Computed values

1. bare AlN (10-10) substrate, C atom (bonded to 2 H, C and Ga; one of 2 alike) of intact adsorbed GaEt3, coverage 1.08 per nm²: r2SCAN ΔSCF on r2SCAN+rVV10 geometries (remark: its lab check passed, but had no case like this; at best metastable, as a reacted form is lower) C 1s binding energy (referenced to the vacuum level of the adsorbate-free surface, calibrated to one measured line) 288.84 eV
2. bare Si(111), with adatoms and rest atoms (2×2), C atom (in CH3; bonded to 3 H, and to Si of the surface; one of 2 alike) of reacted InMe3 (split into CH3In (on Si) and 2 × CH3 (on Si)), coverage 0.65 per nm²: r2SCAN ΔSCF on r2SCAN+rVV10 geometries (remark: its lab check passed, but had no case like this; the real surface's full reconstruction is left out; other products may be lower) C 1s binding energy (referenced to the vacuum level of the adsorbate-free surface, calibrated to one measured line) 288.67 eV